First-principles data

r2SCAN+rVV10 run on Br adsorbed on clean Mo(100), coverage 7.6 nm⁻², simulation cell with a 0.79 nm² cross-section parallel to the surface (remark: from a provisional projection; r2SCAN+rVV10's magnetism here may be an artefact) finished: mean ICOHP of the intact back bonds to Mo before the modification (surface Mo bonded to 2 Br of the added atoms) = -2.18 eV, mean ICOHP of the intact back bonds to Mo after the modification (surface Mo bonded to 2 Br of the added atoms) = -1.93 eV